DFT results

A sheet of WS2 was studied in PBE (remark: without LO-TO splitting), where its highest-frequency Γ mode without LO–TO splitting equals 427 cm-1.
Within PBE+D3(BJ), Hf3Se5Te (P3m1, no. 156) is found to have a theoretical bandgap of 0.0 eV.
half-Heusler SnAuY (F-43m, no. 216) was studied in PBE, where its bulk modulus equals 81 GPa.
Within PBE+D3(BJ), TiCl4 (P2/c, no. 13) is found to have a static dielectric constant of 7.
Ba2Hf2Se3Te3 (P-6m2) was studied in LDA+SOC, where its D(E) averaged from about 0.2 eV below to about 0.2 eV above EF equals 0.269 states/eV per atom.
Within PET-OMat-S (machine-learned potential), Fe7Ni (C2/m) (+2% biaxial strain in the (001) plane) is found to have a mean atomic volume of 12 Å3/atom.
Within r²SCAN, Sr2MgReS6 (Fm-3m) (started as I4/mmm) is found to have a mean atomic volume of 22 Å3/atom.
Within HSE06@PBE, Bi2LiKO6 (R32, no. 155) (uniaxial strain ε = -1% along [1-100]) is found to have a theoretical minimum vertical band gap of 0.892 eV.
Within PET-OMat-S (machine-learned potential), TlW3O9 (P6mm, no. 183) (biaxial ε∥ = -3.6%, (10-10) plane) is found to have a mean atomic volume of 14 Å3/atom.
AlScYN3 (P3m1, no. 156) was studied in HSE03, where its theoretical minimum vertical band gap equals 2.346 eV.
MgPbCs2Br6 (P4/mmm, no. 123) was studied in r²SCAN, where its effective mass of electrons equals 0.23 m_e.
Within PBE, ZrHf3O8 (Cmmm) is found to have a harmonic mean of the directional hole effective masses of 2.081 m_e.